We ran MACE-MPA-0 (machine-learned potential) on CaY2TiO6 in R3 and found that its isotropic shear modulus μ (Hill approximation) is 56.76 GPa, its Hill-averaged Young's modulus is 147.5 GPa, its elastic constant C11 is 234.0 GPa, its elastic constant C12 is 115.8 GPa, its elastic constant C13 is 70.15 GPa and its elastic constant C33 is 160.7 GPa.
When Nb4InGeN2 in P-6m2 is calculated with PET-OMat-S (machine-learned potential), the isotropic shear modulus μ (Hill approximation) is 71.90 GPa, the Hill-averaged Young's modulus is 187.7 GPa, the elastic constant C11 is 222.6 GPa, the elastic constant C12 is 91.87 GPa, the elastic constant C13 is 148.1 GPa and the elastic constant C33 is 255.6 GPa.
When Li2CaOS in P4/mmm is calculated with SevenNet-l3i5 (machine-learned potential), the isotropic shear modulus μ (Hill approximation) is 43.18 GPa, the Hill-averaged Young's modulus is 107.0 GPa, the elastic constant C11 is 122.3 GPa, the elastic constant C12 is 54.47 GPa, the elastic constant C13 is 31.58 GPa and the elastic constant C33 is 133.9 GPa.
When HfZr2PtS8 in C2/m is calculated with SevenNet-0 (machine-learned potential), the isotropic shear modulus μ (Hill approximation) is 16.50 GPa, the Hill-averaged Young's modulus is 42.75 GPa, the Poisson's ratio (Voigt–Reuss–Hill average) is 0.295, the polycrystalline longitudinal sound velocity is 3.376 km s⁻¹, the polycrystalline shear wave velocity is 1.820 km s⁻¹ and the elastic Debye temperature θ_D is 214.1 K.
When BaYPd2Al4 in Amm2 is calculated with PET-OMAD-S (machine-learned potential), the isotropic shear modulus μ (Hill approximation) is 34.69 GPa, the Hill-averaged Young's modulus is 89.10 GPa, the Poisson's ratio (Voigt–Reuss–Hill average) is 0.284, the polycrystalline longitudinal sound velocity is 4.616 km s⁻¹, the polycrystalline shear wave velocity is 2.534 km s⁻¹ and the elastic Debye temperature θ_D is 304.8 K.
We ran PET-OMat-S (machine-learned potential) on Ge2Si7C in R3m and found that its isotropic shear modulus μ (Hill approximation) is 54.65 GPa, its Hill-averaged Young's modulus is 135.4 GPa, its elastic constant C11 is 153.1 GPa, its elastic constant C12 is 51.14 GPa, its elastic constant C13 is 43.22 GPa and its elastic constant C33 is 200.5 GPa.
When Fr2CsH3 in I4/mmm is calculated with PET-MAD-S 1.6 (machine-learned potential), the isotropic shear modulus μ (Hill approximation) is 7.28 GPa, the Hill-averaged Young's modulus is 18.27 GPa, the elastic constant C11 is 20.21 GPa, the elastic constant C12 is 9.40 GPa, the elastic constant C13 is 6.68 GPa and the elastic constant C33 is 25.50 GPa.
When Ra2LaFeO6 in Fm-3m is calculated with DFT-PBEsol (remark: not the ground state), the isotropic shear modulus μ (Hill approximation) is 61.74 GPa, the Hill-averaged Young's modulus is 160.8 GPa, the elastic constant C11 is 247.8 GPa, the elastic constant C12 is 79.53 GPa, the elastic constant C44 is 50.10 GPa and the max. atomic spin moment m_s is 2.304 μ_B.
We ran MACE-MPA-0 (machine-learned potential) on LiMg3Ge8 in R-3m and found that its isotropic shear modulus μ (Hill approximation) is 21.69 GPa, its Hill-averaged Young's modulus is 56.94 GPa, its elastic constant C11 is 84.93 GPa, its elastic constant C12 is 32.22 GPa, its elastic constant C13 is 36.53 GPa and its elastic constant C33 is 75.01 GPa.
We ran PET-OMAD-S (machine-learned potential) on Mg2CdZnTe4 in P-4m2 and found that its isotropic shear modulus μ (Hill approximation) is 13.99 GPa, its Hill-averaged Young's modulus is 37.47 GPa, its elastic constant C11 is 61.40 GPa, its elastic constant C12 is 21.20 GPa, its elastic constant C13 is 32.96 GPa and its elastic constant C33 is 51.64 GPa.
We ran PET-OMat-S (machine-learned potential) on Al7As5Sb2 in R3m and found that its isotropic shear modulus μ (Hill approximation) is 35.17 GPa, its Hill-averaged Young's modulus is 88.34 GPa, its elastic constant C11 is 111.3 GPa, its elastic constant C12 is 36.61 GPa, its elastic constant C13 is 30.60 GPa and its elastic constant C33 is 125.1 GPa.
We ran PET-OMAD-S (machine-learned potential) on WTiSiGe3 in Amm2 and found that its isotropic shear modulus μ (Hill approximation) is 100.6 GPa, its Hill-averaged Young's modulus is 247.7 GPa, its Poisson's ratio (Voigt–Reuss–Hill average) is 0.231, its polycrystalline longitudinal sound velocity is 5.673 km s⁻¹, its polycrystalline shear wave velocity is 3.356 km s⁻¹ and its elastic Debye temperature θ_D is 450.8 K.
We ran PET-OMat-S (machine-learned potential) on Ta5Ru in Cmmm and found that its isotropic shear modulus μ (Hill approximation) is 59.96 GPa, its Hill-averaged Young's modulus is 164.2 GPa, its Poisson's ratio (Voigt–Reuss–Hill average) is 0.369, its polycrystalline longitudinal sound velocity is 4.250 km s⁻¹, its polycrystalline shear wave velocity is 1.936 km s⁻¹ and its elastic Debye temperature θ_D is 250.7 K.
We ran DFT-PBEsol on Rb5NaO2Te in P4/mmm and found that its isotropic shear modulus μ (Hill approximation) is 7.30 GPa, its Hill-averaged Young's modulus is 19.38 GPa, its elastic constant C11 is 33.00 GPa, its elastic constant C12 is 8.28 GPa and its elastic constant C13 is 14.47 GPa.
When NaMgCuF6 in P312 is calculated with SevenNet-l3i5 (machine-learned potential), the isotropic shear modulus μ (Hill approximation) is 19.48 GPa, the Hill-averaged Young's modulus is 50.22 GPa, the elastic constant C11 is 88.57 GPa, the elastic constant C12 is 39.58 GPa, the elastic constant C13 is 23.27 GPa and the elastic constant C33 is 41.42 GPa.
We ran PET-OMat-S (machine-learned potential) on Cs2Ag2ThS4 in C2/m and found that its isotropic shear modulus μ (Hill approximation) is 15.14 GPa, its Hill-averaged Young's modulus is 39.32 GPa, its Poisson's ratio (Voigt–Reuss–Hill average) is 0.299, its polycrystalline longitudinal sound velocity is 3.121 km s⁻¹, its polycrystalline shear wave velocity is 1.672 km s⁻¹ and its elastic Debye temperature θ_D is 181.6 K.